Simulation summary

The reaction [C3H5O]* + Hf(NMe2)4 → NMe2* + [C3H5O]Hf(NMe2)3 (Hf(NMe2)4 = tetrakis(dimethylamido)hafnium) at a full inhibitor layer of acetone (bound by acetone → C3H5O* + ½ H2; 4.7 per nm²) on bare W(110) (1.48 nm² cell, gas at 10 Pa) was studied in transition-state theory on rev-vdW-DF2//r²SCAN+rVV10 (remark: not checked against measurements; with estimated vibrations), where its log10 of the net rate per site in s⁻¹ at 150 °C, ignoring competing reactions equals -22.1, its log10 of the net rate per site in s⁻¹ at 250 °C, ignoring competing reactions equals -19.2 and its log10 of the net rate per site in s⁻¹ at 350 °C, ignoring competing reactions equals -17.1. Within rev-vdW-DF2//r²SCAN+rVV10, the reaction [C8H17S]* + Ru(EtCp)2 → EtCp* + [C8H17S]Ru(EtCp) (Ru(EtCp)2 = bis(ethylcyclopentadienyl)ruthenium) at a full inhibitor layer of 1-octanethiol (bound by OctSH → C8H17S* + ½ H2; 5.6 per nm²), less one molecule per cell, on pristine (100) surface of TiN (1.78 nm² cell) (remark: not checked against measurements; from a constrained structure, not a true saddle; the reference layer relaxed to a lower form) is found to have an energy of the transition state with respect to the separated reactants of 7.76 eV and an ETS − EIS, with the adsorbed state as initial state (IS) of 8.28 eV.